First-principles data

| Compound | Symmetry | Method | Absorption of a small sphere in water (400 to 700 nm) [μm²/μm³] | Absorption of a small sphere in water (700 to 1350 nm) [μm²/μm³] |
|---|---|---|---|---|
| trigonal Cu2Ni2Sb4Sr3 | P-3m1, #164 | r²SCAN+rVV10 | 14 | 10 |
| monoclinic AlMo4V | C2/m, #12 | r2SCAN meta-GGA | 9.0 | 3.3 |
| tetragonal Ga3La2PdZn4 | P-4m2, #115 | r2SCAN meta-GGA | 17 | 4.9 |
| cubic La4RhZn | F-43m, #216 | r2SCAN meta-GGA | 19 | 3.6 |
| cubic Ho4InRh | F-43m, #216 | r2SCAN meta-GGA | 15 | 5.6 |
| tetragonal Ce3ClGa4 | I4/mcm, #140 | r2SCAN meta-GGA | 16 | 5.0 |
| tetragonal AlLa5S4 | I4/m, #87 | r²SCAN+rVV10 | 29 | 11 |
| Ba2PtSi | P21/m | r2SCAN meta-GGA | 18 | 6.3 |